First-principles data

1. AlNi5 (Pmmn, orthorhombic): MEAM (force field) (remark: doubtful: it relaxed to a cell whose proportions differ from the given one's by over 8%) lowest zone-center optical phonon frequency (negative if imaginary) 132.2 cm-1